## hexagonal HfZr3 (P6_3/mmc)
r2SCAN+rVV10 results
rigidity modulus: 47 GPa
Young's modulus: 122 GPa

## orthorhombic Sc4CuS2 (Cmcm)
r2SCAN meta-GGA results
rigidity modulus: 51 GPa
Young's modulus: 130 GPa

## tetragonal Nb3Ge2 (P4/mbm)
r2SCAN meta-GGA results
rigidity modulus: 96 GPa
Young's modulus: 245 GPa

## orthorhombic Y3Au4Zn2 (Amm2)
r2SCAN meta-GGA results
rigidity modulus: 30 GPa
Young's modulus: 82 GPa